First-principles data

* Y10Al3Bi3 (P-62m): r²SCAN dNN(Y–Al) 3.07 angstrom, dNN(Y–Bi) 3.09 angstrom, Y–Y nearest-neighbor distance 3.13 angstrom